Calculated properties

Calculations on hexagonal CaGaGe (P63/mmc, No. 194) with HSE06 yield a calculated band gap of 0.00 eV.

With r2SCAN, we obtain for pyrochlore Cd2Ru2O7 a calculated band gap of 0.48 eV.

With r2SCAN, we obtain for NaRh2H6 (Fm-3m) a calculated band gap of 0.00 eV.

With PBE, we obtain for cubic MgNi2Sn (Fm-3m, No. 225) a calculated band gap of 0.00 eV.

Calculations on rhombohedral NaPt2Se3 (R-3m, No. 166) with HSE06 yield a calculated band gap of 1.25 eV.

With r²SCAN+rVV10, we obtain for hexagonal CsLiPt (P63/mmc, No. 194) a calculated band gap of 0.97 eV.

With r2SCAN, we obtain for tetragonal GdRh4B4 (P42/nmc, No. 137) a calculated band gap of 0.00 eV.

Calculations on rhombohedral LiYSe2 (R-3m, No. 166) with DD-r²SCANH with spin-orbit coupling yield a calculated band gap of 2.79 eV.

Calculations on orthorhombic NaLiP2O6 (C222, No. 21) with HSE06 yield a calculated band gap of 6.98 eV.

Calculations on tetragonal SmTl (P4/mmm, No. 123) with PBE (remark: 4f levels left out) yield a calculated band gap of 0.00 eV.

With HSE06, we obtain for beta-BiF3 a calculated band gap of 6.63 eV.

Calculations on orthorhombic K2PdBrF3 (Pmc21, No. 26) with HSE06 yield a calculated band gap of 2.53 eV.